Simulation summary

Within r2SCAN+U, Mo₄Cu₂Sr₃O₁₆ (space group P1̄, No. 2) is found to have a mass per unit volume of 4.64 g/cm3 and an energy relative to the most stable decomposition products of 43 meV per atom.

Within r2SCAN, the (101) face of BeTa₄Si₃As₄ (space group Pm, No. 6) is found to have a surface energy of 1.58 J m-2.

Sc₂Y₂C₃ (space group I2₁3, No. 199) was studied in r2SCAN+rVV10, where its average volume per atom equals 15.8 Å^3/atom.

TlSm₅Si₂ (space group I4/mcm, No. 140) was studied in r2SCAN+rVV10, where its average volume per atom equals 27.0 Å^3/atom.

MgBeC (space group P4/nmm) was studied in HSE06, where its calculated band-gap energy equals 2.19 eV.

Ga₁₁In₁₂Si₂P₂₃ (space group P1, No. 1) was studied in r2SCANh, where its E_f equals -0.42 eV per atom.

Ca3ZnO4 (space group P2/m) was studied in HSE06, where its calculated band-gap energy equals 4.36 eV.

Within r2SCAN, the (100) face of AlVO₅P (space group C2/c, No. 15) is found to have a surface energy of 1.25 J m-2.

In experiments on TlBr (CsCl type, Pm-3m), the band gap is 2.68 eV (indirect). TlBr (thallium monobromide) (space group Cmcm, No. 63) was studied in HSE06, where its calculated band-gap energy equals 2.69 eV.

Within G0W0 with the Bethe-Salpeter equation (from r2SCAN), BeWO₄ (beryllium tungstate) (space group F4̄3m, No. 216) is found to have a calculated optical gap E_opt from G_0W_0 plus the Bethe-Salpeter equation of 5.50 eV, a lowest zero-momentum exciton energy EX (G0W0/BSE) of 5.51 eV and a calculated binding energy of the exciton associated with the optical gap of 2.46 eV.

Within r2SCAN+rVV10, Sn₃Li₂O₇ (space group C2, No. 5) is found to have a total magnetic moment per atom of 0.00 μB per atom.

Au₁₇Ag₆Ni (space group Immm, No. 71) was studied in r2SCAN, where its largest local moment equals 0.36 Bohr magnetons, its volume magnetization μ0M equals 0.01 T, its absolute spin polarisation at the Fermi level equals 2 % and its min(E_non-FM) − EFM equals 4 meV per magnetic atom.